When LaThN2Br (space group #10) is calculated with r2SCAN+rVV10, the lattice thermal conductivity in r2SCAN with dispersion forces at 300 K in the worst direction is 2.64 W/(m K), the share of the lattice thermal conductivity that is tunnelling between modes at 300 K by the Boltzmann equation in r2SCAN is 1 %, the mean width of the phonons, as a share of their frequency, in r2SCAN with dispersion forces at 300 K is 1.0 %, the ratio of the lattice thermal conductivity in r2SCAN with dispersion forces at 300 K in the best direction to that in the worst is 4.0, the free path beyond which half of the heat is carried at 300 K by the Boltzmann equation in r2SCAN is 43.8 nm and the mean lattice thermal conductivity with one isotope of each element at 300 K by the Boltzmann equation in r2SCAN is 6.97 W/(m K).